{"compound": "Al8S2Se3Te3", "space_group": "Pm", "method": "PBE+D4", "remark": "doubtful: it includes the strain energy of another functional's geometry", "ΔEf [eV/atom]": -0.6}